Simulation summary

TaRu2In (P4/mmm), Ge substitutional on In, 1 in 8 by r2SCAN+D3(BJ)-ATM (remark: doubtful: it includes the strain energy of another functional's geometry) -> substitution energy 0.72 eV
MgSc2CSn (P2/m), Cd substitutional on Mg, 1 in 6 by HSE06 hybrid DFT -> substitution energy 1.21 eV
Ga2S3 (I41md), Al substitutional on Ga, 1 in 16 by GGA-PBEsol -> substitution energy -0.90 eV
CuAlTe2 (I-42d), Nb substitutional on Cu, 1 in 8 by MS-B86bl (remark: doubtful: it includes the strain energy of another functional's geometry) -> substitution energy 2.82 eV
chalcopyrite ZnSnP2 (I-42d), Y substitutional on Sn, 1 in 8 by PET-OMat-S (machine-learned potential) -> substitution energy -0.96 eV
Ag2TeSe4 (Pbam), As substituting for Se (2-fold site), 1 in 16 by SevenNet-0 (machine-learned potential) (remark: doubtful: it relaxed to a cell whose proportions differ from the given one's by over 8%) -> substitution energy 0.01 eV
MnB (I41/amd), Ni substitutional on Mn, 1 in 16 by r2SCAN meta-GGA -> substitution energy 0.70 eV
YZrZn (Cmcm), Sc substitutional on Zr, 1 in 12 by r2SCAN meta-GGA -> substitution energy -0.18 eV
MgPt3O6 (Cmmm), Na substituting for Mg, 1 in 6 by GGA-PBEsol -> substitution energy 2.41 eV
NiSnO3 (R3c), Cu substitutional on Ni, 1 in 8 by r2SCAN meta-GGA -> substitution energy 1.49 eV
PdAgZn2 (P4/mmm), Au substitutional on Pd, 1 in 8 by r2SCAN meta-GGA (remark: doubtful: it includes the strain energy of another functional's geometry) -> substitution energy 0.79 eV
Nb4Rh5As5 (I-4), S substitutional on As (8-fold site), 1 in 15 by r2SCAN+D3(BJ)-ATM -> substitution energy 0.47 eV
BeZn4Se3Te2 (Imm2), Li substituting for Zn (site 2 of 4), 1 in 12 by HSE06 hybrid DFT (remark: doubtful: it includes the strain energy of another functional's geometry) -> substitution energy 0.08 eV
FrKAu4P2 (I-4m2), Cd substitutional on Au, 1 in 16 by vdW-DF-cx (remark: doubtful: it includes the strain energy of another functional's geometry) -> substitution energy 1.10 eV
SnTiO3 (P-1), Bi substituting for Sn, 1 in 6 by GGA-PBEsol (remark: doubtful: it relaxed to a cell whose proportions differ from the given one's by over 8%) -> substitution energy 1.69 eV
gamma2-Mn5Al8 (R3m), Mo substituting for Al (next to 8 Al and 3 Mn), 1 in 16 by r2SCAN meta-GGA -> substitution energy -0.11 eV
In4Ga3AlSe8 (P-42m), Hg substituting for In, 1 in 8 by GGA-PBEsol -> substitution energy 0.71 eV
chalcopyrite ZnGeP2 (I-42d), Cd substituting for Ge, 1 in 8 by PET-MAD-S 1.6 (machine-learned potential) -> substitution energy 1.33 eV
MgPt7Sb2P2 (C2/m), Ge substitutional on Sb, 1 in 8 by PET-OMat-S (machine-learned potential) -> substitution energy 0.42 eV
Mo2V2S7Se (P1), Sb substitutional on S (site 1 of 7), 1 in 14 by PET-OMat-S (machine-learned potential) (remark: doubtful: it includes the strain energy of another functional's geometry) -> substitution energy 2.05 eV
Hf5C3Sn2 (C2/m), N substitutional on C (site 2 of 2), 1 in 9 by PET-OMAD-S (machine-learned potential) -> substitution energy -1.76 eV
Ti4NbGa3 (I4/mmm), Ge substitutional on Ga (14-fold site), 1 in 12 by GGA-PBEsol -> substitution energy -0.01 eV
BaBiBS4 (P-1), In substitutional on B, 1 in 6 by r2SCAN+rVV10 -> substitution energy 1.03 eV
ferroelectric LiTaO3 (R3c), Fe substitutional on Li, 1 in 8 by r2SCAN meta-GGA (remark: doubtful: the run may have ended in a false, metastable or unconverged electronic or spin state) -> substitution energy 4.01 eV
AlSb (Pa-3), Hg substitutional on Al, 1 in 16 by r2SCAN meta-GGA -> substitution energy 0.75 eV
TaFePt2 (P4/mmm), Mo substitutional on Fe, 1 in 8 by r2SCAN meta-GGA (remark: doubtful: it includes the strain energy of another functional's geometry) -> substitution energy -0.84 eV
Zr2PdNi3Al2 (P3m1), Ga substitutional on Al (next to 3 Ni and 3 Pd), 1 in 8 by r2SCAN meta-GGA -> substitution energy 0.19 eV
alpha-MoB2 (P6/mmm), Y substituting for Mo, 1 in 8 by optPBE-vdW -> substitution energy -1.53 eV
HfZr4Zn3 (P4/mmm), V substituting for Zr (next to 4 Hf, 4 Zn and 4 Zr), 1 in 16 by r2SCAN meta-GGA (remark: doubtful) -> substitution energy 0.57 eV
Co3Si (P63/mmc), Mo substitutional on Co, 1 in 18 by DFT-LDA (remark: doubtful: it includes the strain energy of another functional's geometry) -> substitution energy 0.65 eV
Pd5AgP (P4/mmm), Pt substitutional on Ag, 1 in 4 by HSE06 hybrid DFT -> substitution energy 0.20 eV
Fe5Si (P4/mmm), Pb substitutional on Si, 1 in 4 by DFT-LDA (remark: doubtful: it includes the strain energy of another functional's geometry) -> substitution energy 4.44 eV